Computed values

Within r2SCAN, TaAl3 [I4/mmm] (D022 structure, in tension along [111], other stresses relaxed) (remark: past the first instability in r2SCAN) is found to have a true stress in tension at 30% strain of 22.2 GPa.

Ru [Fm-3m] (tensile loading in the [110] direction, uniaxial stress state) was studied in r2SCAN, where its true stress in tension at 1% strain equals 4.88 GPa and its true stress in tension at 2.5% strain equals 11.4 GPa.

InAs [F-43m] (uniaxial deformation normal to the (100) planes, Poisson effect suppressed) was studied in r2SCAN, where its true stress in tension at 18% strain equals 11.5 GPa, its true stress in tension at 21% strain equals 12.7 GPa, its true stress in tension at 24% strain equals 13.7 GPa, its true stress in tension at 27% strain equals 14.4 GPa, its true stress in tension at 30% strain equals 15.0 GPa and its true stress in tension at 33% strain equals 15.3 GPa.

Within RPBE, ZnS [P63mc] (wurtzite-type, stretched along [2-1-10] with transverse and shear stresses relaxed to zero) is found to have a true stress in tension at 15% strain of 8.34 GPa, a true stress in tension at 17.5% strain of 8.83 GPa, a true stress in tension at 20% strain of 9.10 GPa, a true stress in tension at 22.5% strain of 9.19 GPa, a true stress in tension at 25% strain of 9.06 GPa and a true stress in tension at 27.5% strain of 8.77 GPa.

Within RPBE, ZrO2 [P42/nmc] (tetragonal polymorph, stretched along [110] under uniaxial stress) is found to have a true stress in tension at 1% strain of 3.54 GPa and a true stress in tension at 2.5% strain of 8.70 GPa.

ZrN [Fm-3m] (tensile loading in the [210] direction, uniaxial stress state) was studied in RPBE, where its true stress in tension at 15% strain equals 27.6 GPa, its true stress in tension at 17.5% strain equals 27.1 GPa and its true stress in tension at 20% strain equals 25.8 GPa.

ZnO [P63mc] (wurtzite structure, under a constant hydrostatic pressure of 8 GPa, in tension along [2-1-10], other stresses relaxed, stress and strain counted from the hydrostatic state) was studied in RPBE, where its true stress in tension at 1% strain equals 1.01 GPa, its true stress in tension at 2.5% strain equals 2.52 GPa, its true stress in tension at 5% strain equals 4.97 GPa, its true stress in tension at 7.5% strain equals 7.24 GPa, its true stress in tension at 10% strain equals 9.32 GPa and its true stress in tension at 12.5% strain equals 11.0 GPa.

TiO2 [P42/mnm] (rutile-type, [001] uniaxial tension, all other stress components relaxed) was studied in RPBE (remark: past the first instability in r2SCAN), where its true stress in tension at 15% strain equals 31.6 GPa, its true stress in tension at 17.5% strain equals 34.2 GPa, its true stress in tension at 20% strain equals 36.6 GPa, its true stress in tension at 22.5% strain equals 38.4 GPa, its true stress in tension at 25% strain equals 39.7 GPa and its true stress in tension at 27.5% strain equals 40.8 GPa.